First-principles data

Formula; Case; Method; Remark; Activation barrier from the separately adsorbed reactants [eV]
the reaction cod* + O* → cyclo[CCH2CH2CHCHCH2CH2CH]* + OH* on Rh(100); cod: 1,5-cyclooctadiene; rev-vdW-DF2; this method missed its lab check; 0.88
reaction of adsorbed ZrCl₄ with adsorbed SiCl₃ to adsorbed ZrCl₃ and adsorbed SiCl₄ on Si-terminated ZrSi₂(021) (axes c < a < b); -; r2SCAN+rVV10//rev-vdW-DF2; "the same calculation in rev-vdW-DF2 missed its lab check; close to its periodic image, so may depend on the cell's size; a lower path, on which other bonds change too, may exist; further bonds break past the saddle"; 1.61
the reaction MoHCp(CO)3* + O* → MoH(cyclo[CCHCHCHCH])(CO)3* + OH* on Mo(110) precovered with 11.4 O per nm²; 1.75 nm² cell; RPBE//rev-vdW-DF2; "a bond is so stretched that an adsorbate may be little more than its pieces; it may split as it lands; the layer rearranges into a lower form than its reference; the layer has a lower arrangement that the search missed; the barrier may be far too high, as the path may not begin at the reactant's lowest pose; the layer rearranges into a higher form than its reference, and a lower one may exist"; 2.79
reaction Si₂H₆(a) + Cl(a) → SiH₃SiH₂(a) + HCl(a) on Ni/Si-terminated (010) NiSi (axis setting b < a < c); -; RPBE//rev-vdW-DF2; "an adsorbate has partly split; the barrier may be far too high, as the path may not begin at the reactant's lowest pose"; 1.26
reaction Ru(cymene)(chd)* + O* → Ru(cymene)* + cyclo[CH(O)CH2CH2CHCHCH]* on Ru(10-11); chd: 1,3-cyclohexadiene, cymene: p-cymene; RPBE//rev-vdW-DF2; "the path may rise further; a much lower path may exist; only an estimate, as no saddle converged"; 1.31
O* + NH₃* → OH* + NH₂* on Al-terminated Ni₂Al₃(101̄1); -; optB88-vdW//rev-vdW-DF2; the same calculation in rev-vdW-DF2 missed its lab check; 0.39
Ti(CH₃)Cl₃* + AlH₂* → Ti(CH₃)Cl₂* + AlH₂Cl* step on the (110) surface of Al₃Ti with Al termination; -; rev-vdW-DF2; this method missed its lab check; 0.36
reaction Ir(cod)(Cp)* + O* → Ir(cyclo[CCH2CH2CHCHCH2CH2CH])(Cp)* + OH* on Ir(211) precovered with 7.7 O per nm²; 1.82 nm² cell, cod: 1,5-cyclooctadiene; rev-vdW-DF2; this method missed its lab check on clean surfaces' barriers; 0.97